Calculated properties

1. amorphous InGaZnO_x (In/Ga/Zn molar ratio 4/1/1), O atom (bonded to 2 In and 1 Ga; 3.79 Å from the defect) at interstitial H (charge -1; as H on metal; nearest metals Zn at 1.8 Å, In at 1.8 Å, Zn at 3.2 Å, Ga at 3.4 Å and Ga at 3.7 Å): r2SCAN (remark: such values missed their lab check; a learned potential made the glass; usually not the lowest form at this charge; includes a lasting rearrangement of the glass) quadrupole coupling C_Q of ¹⁷O 4.23 MHz, field-gradient asymmetry η 0.23
2. clean W(110) surface, C atom (in C3NiO3; bonded to O and Ni) of the adsorbed product of the step Ni(CO)4 → Ni(CO)3* + CO*, surface coverage 0.88 nm⁻²: RPBE ΔSCF on r2SCAN+rVV10 geometries (remark: not checked against measurements; the product may have lower forms) core-level C 1s binding-energy shift (relative to C bonded to O and Ni in gaseous Ni(CO)4, after adding the adsorbate-free surface's work function) -3.19 eV
3. α-cristobalite SiO₂(101) surface with 4.9 single silanol groups/nm², reaction O-Zr(C5H5)(NMe2)2* + H2O2 → O-Zr(C5H5)(NMe2)(OOH)* + HNMe2 (co-reactant's ligand exchange; following O-H* + ZrCp(NMe2)3 → O-Zr(C5H5)(NMe2)2* + HNMe2; the grafted Zr is bonded to one O of the surface), periodic cell with a 1.63 nm² cross section: r2SCAN+rVV10 zero-point correction to the activation barrier (from the adsorbed state) -0.05 eV, zero-point correction to the transition-state energy (relative to the separated reactants) 0.02 eV, zero-point correction to the adsorption energy before reaction 0.07 eV, zero-point correction to the reaction energy (from the separated reactants to the separated products) 0.05 eV
4. atomic H adsorbed on Rh(211) precovered with 2.2 hfac per nm², 1.78 nm² cell, hfac: hexafluoroacetylacetonate: rev-vdW-DF2 (remark: the layer rearranges into a lower form than its reference; the search may have missed a lower arrangement of the layer) net Bader charge on the adsorbate -0.10 e, work function change on adsorption 0.01 eV, highest harmonic wavenumber of the adsorbate 1335 cm-1
5. gas-phase dissociation TeH(OtBu) → TeH + OtBu: r2SCAN-D4//ωB97X-D3(BJ) (remark: not checked against measurements) bond dissociation energy at 0 K 1.92 eV
6. gas-phase ligand exchange Ir(EtCp)(CO)2 + AlH3 → IrH(CO)2 + AlH2(EtCp): ωB97X-D3(BJ) reaction entropy at 298 K and 1 bar 45.6 J/(mol K), zero-point contribution to the reaction enthalpy 4.1 kJ/mol
7. scission of surface-bound CH₂CH₂C(O)CHCCCH into surface-bound CH₂CH₂CO and CHCCCH on Ir(100): optB88-vdW//rev-vdW-DF2 (remark: the same calculation in rev-vdW-DF2 missed its lab check; close to its periodic image, so may depend on the cell's size; the barrier may be too low, as DFT didn't follow the whole path) activation barrier from the adsorbed reactant 0.75 eV
8. gaseous InCl2(Me-amd), name: dichloro(N,N'-dimethylacetamidinato)indium: binary-encounter-Bethe (BEB) theory on G0W0 levels//ωB97X-D3(BJ) (remark: not checked against measurements) total electron-impact ionization cross section at 10 eV 0.165 Å², total electron-impact ionization cross section at 12 eV 1.02 Å², total electron-impact ionization cross section at 15 eV 3.88 Å², total electron-impact ionization cross section at 20 eV 9.54 Å², total electron-impact ionization cross section at 30 eV 17.6 Å², total electron-impact ionization cross section at 50 eV 24.4 Å²
9. Ta2N [P-3m1], free-standing 0.81 nm diameter [2-1-10] nanowire, 12 atoms per repeat, as Ta8N4: PBEsol on rescaled r2SCAN geometries largest atomic magnetic moment 0.23 μB, lowest atomic magnetic moment (negative if opposed to the largest) -0.02 μB, net sum of the atomic magnetic moments (per 12-atom cell) 0.22 μB
10. cleavage of SiHCl₃* into SiCl₃* + H* on a tetragonal MoSi₂(112) slab terminated by Si and pre-covered by 1.8 C₆H₆ per nm², simulation cell of 1.65 nm² in the surface plane: harmonic transition-state theory on RPBE//rev-vdW-DF2 (remark: only an estimate, as no saddle converged; may be too fast, as any rise to the separated fragments isn't counted; the reactant is unbound in this method, so this means little) log10 of the forward rate constant in s⁻¹ (200 °C) 4.5, log10 of the forward rate constant in s⁻¹ (300 °C) 5.8, log10 of the forward rate constant in s⁻¹ (400 °C) 6.8
11. reconstructed β-Ga₂O₃(010) surface, free of adsorbates, recoil ejection of O from the surface, recoil of the topmost O atom (2 O-Ga bonds to the surface) at 50° to the outward normal, random open azimuth, 1.37 nm² supercell at 0 K: RPBE on r2SCAN geometries (remark: not checked against measurements) frozen-atom removal energy (to take neutral O far away with every atom frozen) 5.84 eV
12. 4H-SiC, Moᵢ, 4H polytype, charge +3, spin 3/2, about C3v symmetry, nucleus: Si with 4 C at 1.87 to 1.88 Å, 3.97 Å from the atom with the most spin, mean of 3 alike: HSE06 (remark: the ground state is unsure; the isotropic part lacks core polarization) isotropic ²⁹Si hyperfine coupling a 5.00 MHz, axial ²⁹Si hyperfine coupling b (A∥ = a + 2b) 0.16 MHz
13. octafluorocyclobutane adsorbed on chlorinated rutile TiO2(110), with 2.6 terminal Cl and 2.6 bridging Cl per nm², intact molecule, surface coverage 0.87 nm^-2: ωB97M-V//r2SCAN+rVV10 (remark: not checked against measurements; depends on the slab's thickness) adsorption energy (negative if bound) -0.72 eV
14. amorphous oxide of In and Zn in the atomic ratio 5:1, In atom (neighbours O at 2.14, 2.15, 2.20, 2.33 and 2.41 Å; H at 1.77 Å; nearest metal Zn at 3.06 Å; 1.77 Å from the defect) at interstitial H (charge -1; as H on metal; nearest metals In at 1.8 Å, In at 1.9 Å, In at 3.0 Å, In at 3.5 Å and Zn at 3.6 Å): r2SCAN (remark: not checked against measurements; a learned potential made the glass; usually not the lowest form at this charge; without the cell's charged background, about 0.2 eV higher per unit of positive charge; with the core hole its sign may differ) initial-state In 1s binding-energy shift (relative to its element's mean in the defect-free film) 0.36 eV, initial-state In 1s binding-energy shift (relative to the same atom without the defect) -0.17 eV
15. 2×1 reconstruction of clean Si₀.₅Ge₀.₅(001), band of the Si-H stretch of SiH3 bonded to Si (the higher in wavenumber of 2 such; 2 modes per cell) at the reacting site after the step Si2H6(g) → Si2H5* + H* (at the two atoms of one dimer (bare Si and bare Si)), lateral cell size 2.5 nm²: PBEsol (remark: the product may have lower forms) mean length of the stretching bonds 1.501 Å
16. hydroxylated α-phase Al₂O₃(0001) at 15.3 bridging OH per nm², reaction O-H* + TiF4 → O-TiF3* + HF (first ligand exchange), periodic cell with a 1.37 nm² cross section: transition-state theory on HSE06-D3(BJ)//r2SCAN+rVV10 (remark: r2SCAN+rVV10 missed its lab check on barriers) log10 of the rate constant of crossing the barrier in s⁻¹ (from the adsorbed state, 100 °C) 8.8, log10 of the rate constant of crossing the barrier in s⁻¹ (from the adsorbed state, 200 °C) 9.6, log10 of the rate constant of crossing the barrier in s⁻¹ (from the adsorbed state, 300 °C) 10.1, log10 of the rate constant of crossing the barrier in s⁻¹ (from the adsorbed state, 400 °C) 10.5